Formula  Case  Theory  DOS within ~0.2 eV of E_F [states/eV per atom]
MnP-type NiSi  (100)-oriented surface, t_film = 10.2 Å  DFT-PBE  0.434